Q: What does r2SCAN give for Rb₂In₂B₂P₄O₁₆(OH)₂ [P-1, #2]?
A: The In quadrupolar coupling magnitude is 42.5 MHz, the frequency of the uppermost In NQR line is 6.86 MHz, the EFG Vzz (H) is 3.98 ×10²¹ V/m², the H quadrupolar asymmetry parameter ηQ is 0.13, the H quadrupolar coupling magnitude is 0.275 MHz and the frequency of the uppermost H NQR line is 0.215 MHz.

Task: estimate the r2SCAN result for Sc₅NiCu₄ [P4/mmm, #123].
Answer: reflectivity at 450 nm 30 %, reflectivity at 550 nm 34 %, reflectivity at 633 nm 44 % and reflectivity at 650 nm 47 %

Q: What does r2SCAN+U give for Na₂TlFeO₄ [P2/m, #10]?
A: The energy above the convex hull is 54 meV atom⁻¹, the crystallographic density Dx is 6.36 g/cc and the formation enthalpy with spin-orbit coupling is -1.476 eV/atom.

Task: estimate the HSE06 result for RbPbMn2Cl8 [P-3].
Answer: calculated band gap 0.62 eV